DFT results

Q: What does r2SCAN+rVV10 give for LiPt₂Al (Fm-3m, no. 225)?
A: The net magnetization is 0.00 Bohr magnetons per atom.